Q: What does rev-vdW-DF2//r²SCAN+rVV10 give for the reaction SbH3(g) → SbH2* + H* (dissociative adsorption) at two bonded surface atoms (bare Si and bare Si) on H-covered Si(110) surface, apart from the reacting sites (periodic surface cell, 1.25 nm²) (remark: r2SCAN+rVV10 missed its lab check on barriers)?
A: The activation barrier (from the adsorbed state) is 0.14 eV, the transition-state energy (relative to the separated reactants) is -0.35 eV and the reverse barrier is 2.18 eV.

Task: estimate the rev-vdW-DF2 result for SiH3F(ads) → SiH3(ads) + F(ads) on the Ir(211) surface (remark: this method missed its lab check; the path may rise further; it probably has a faster way to split; only an estimate, as no saddle converged; a reactant or product has no intact minimum; further bonds break past the saddle).
Answer: activation barrier from the adsorbed reactant 0.16 eV and energy of the transition state relative to the gas-phase reactant -0.17 eV

Q: What does rev-vdW-DF2//r²SCAN+rVV10 give for the reaction Ru(CO)3(tmm·H)* + H2 → RuH(CO)3(tmm·H)* + H* (with that H on an atom that held the fragment) on β-Si3N4(0001) with 6.0 OH and 6.0 NH per nm², carrying the product of O-H* + Ru(tmm)(CO)3 → O-Ru(CO)3(tmm·H)* (1.50 nm² cell) (remark: not checked against measurements; the slab has a lower form)?
A: The activation barrier (from the adsorbed state) is 0.93 eV, the transition-state energy (relative to the separated reactants) is 0.85 eV and the reaction energy (from the separated reactants to the adsorbed products) is 0.20 eV.

Task: estimate the r²SCAN on r²SCAN+rVV10 geometries result for a surface O atom (bonded to H and 2 Al; donating an H bond to O; 2.5 Å below the adsorbate-free surface's top heavy atom) beside intact adsorbed GaMe3 on amorphous Al2O3 with 7.2 OH per nm² (coverage 0.90 per nm²) (remark: one small patch, and a learned potential made the glass; the surface is metastable, as it has a lower form; a bond of the surface opens).
Answer: Bader charge of O (ground state) -1.57 e and Bader charge of O (with the core hole, counting its charge) -0.92 e

Task: estimate the HSE06//r²SCAN+rVV10 result for an initially bare In2O3(111) slab in the bixbyite structure with 3.4 O/nm² removed and 2 Cl added in place of each (1.78 nm^2 surface supercell) (remark: a rebuilt layer, which a real surface needn't reach).
Answer: highest occupied level of the slab (relative to vacuum) -7.99 eV and lowest unoccupied level of the slab (relative to vacuum) -5.48 eV

Task: estimate the DFT (r2SCAN) result for the (10-12)[1-210] symmetric tilt grain boundary in AlB2-type TiB2 (remark: not checked against measurements).
Answer: work of separation to the crystal's plain, relaxed faces 4.15 J/m² and work of cleaving the perfect crystal on the boundary's planes 7.61 J/m²

Task: estimate the HSE06 on r²SCAN geometries result for an O atom (neighbours Zn at 1.89 Å (which has 2 O), Zn at 2.00 Å (4 O), Zn at 2.00 Å (4 O), Zn at 2.02 Å (4 O); 3.13 Å from the defect) at an O vacancy (charge +1; the missing O was bonded to 1 In and 3 Zn; nearest metals Zn at 1.9 Å, Zn at 2.5 Å, In at 2.5 Å, Zn at 2.7 Å and Zn at 3.0 Å) in amorphous In-Zn-O with In:Zn = 1:2 (remark: not checked against measurements; a learned potential made the glass; this form is never the stable one in HSE06).
Answer: isotropic ¹⁷O hyperfine coupling -30.8 MHz, principal ¹⁷O hyperfine value (smallest in size) -21.6 MHz, principal ¹⁷O hyperfine value (middle in size) -22.1 MHz and principal ¹⁷O hyperfine value (largest in size) -48.8 MHz

Q: What does BEEF-vdW on rev-vdW-DF2 geometries give for an ordered monolayer of the aminosilane C16H37NSi (O-H* + R-SiMe2(NMe2) → O-SiMe2R* + HNMe2, R = dodecyl) on α-quartz SiO2(0001) with 9.7 geminal silanols per nm² (remark: not checked against measurements; a small difference, which magnifies errors)?
A: The reaction energy per added molecule (on going from 1.95 to 2.44 per nm², negative if favourable) is -0.8 eV and the reaction energy per added molecule (on going from 2.44 to 3.25 per nm², negative if favourable) is 1.0 eV.

Task: estimate the transition-state theory on optB88-vdW//r²SCAN+rVV10 result for the reaction O-H* + Hf(MeCp)2Me2 → O-Hf(MeCp)2Me* + CH4 (Hf(MeCp)2Me2 = dimethylbis(methylcyclopentadienyl)hafnium) at a full inhibitor layer of (dimethylamino)trimethylsilane (bound by SiMe3(NMe2) + H* → SiC3H9* + C2H7N; 2.5 per nm²) on a-HfO2 (6.7 OH/nm²) (in-plane cell area 1.19 nm², pressure of the gas 10 Pa) (remark: not checked against measurements; a surface atom is drawn up, over an unknown barrier; one patch of a glass that a learned potential made; with estimated vibrations).
Answer: Arrhenius activation energy of desorption of the gaseous product (250 °C) 0.21 eV and log10 of the rate constant of desorption of the gaseous product in s⁻¹ (250 °C) 10.9

Task: estimate the r²SCAN+rVV10 result for single Hf atom on free-standing monolayer 1H-MoS2 with a V_MoS6 vacancy complex (one Mo and its six S neighbours missing) (at its adsorption site).
Answer: Bader charge of Hf 1.71 e, Hirshfeld moment of Hf 0.01 μB, net spin moment 2 μB, shortest Hf-S distance 2.58 Å and shortest Hf-Mo distance 3.06 Å

Task: estimate the DFT (r2SCAN) result for the 12 Zn atoms in amorphous In-Zn-O with In:Zn = 5:1 (defect-free, melt-quenched sample 2) (remark: such values missed their lab check; a learned potential made the glass).
Answer: mean size of the quadrupole coupling C_Q of ⁶⁷Zn (over all) 19.1 MHz, mean size of the quadrupole coupling C_Q of ⁶⁷Zn (over the 8 bonded to 4 O) 19.6 MHz and mean size of the quadrupole coupling C_Q of ⁶⁷Zn (over the 4 bonded to 5 O) 18.2 MHz

Q: What does r²SCAN-D4//ωB97X-D3(BJ) give for the gas-phase dissociation FeCpH(CO)2 → FeCp(CO)2 + H (remark: not checked against measurements)?
A: The bond dissociation energy at 0 K is 2.69 eV.

Q: What does r²SCAN ΔSCF on r²SCAN+rVV10 geometries give for a surface Ta atom (bonded to 5 N, and to N of the adsorbate; 0.5 Å below the adsorbate-free surface's top heavy atom; one of 2 alike) beside intact adsorbed NH2 on clean, distorted cubic TaN(100) surface (0.65 nm⁻² coverage) (remark: its lab check passed, but had no case like this; the thin slab distorts; the surface is metastable, as it has a lower form; the slab is probably too thin, so it may be 0.4 eV off)?
A: The core-level Ta 4f7/2 binding-energy shift (relative to the substrate's own line) is -0.24 eV, the initial-state part of the Ta 4f7/2 shift (relative to the substrate's own line) is -0.34 eV and the final-state (screening) part of the Ta 4f7/2 shift (relative to the substrate's own line) is 0.10 eV.

Task: estimate the hybrid DFT (HSE06) result for a Zn-for-B substitution in h-BN (remark: not checked against measurements).
Answer: zero phonon line (electron capture at charge 0) 3.60 eV, relaxation energy (electron capture at charge 0) 0.56 eV, mean phonon energy (electron capture at charge 0) 129 meV, classical barrier to nonradiative capture (electron capture at charge 0) 4.10 eV, emission peak if radiative (electron capture at charge 0) 3.04 eV and emission width at 300 K (electron capture at charge 0) 0.64 eV

Task: estimate the DFT (r2SCAN) result for Mo at the Σ11 (113)[1-10] symmetric tilt grain boundary in fcc Rh (substituting on the most open Rh site, one solute atom per 0.84 nm²) (remark: this method missed its lab check).
Answer: segregation energy from a substitutional site in bulk Rh (negative if bound) 0.11 eV

Task: estimate the PBE0-D3(BJ)//ωB97X-D3(BJ) result for dissociative electron attachment to gas-phase GeHF2 yielding GeHF⁻ + F (remark: not checked against measurements).
Answer: thermochemical threshold energy at 0 K 2.81 eV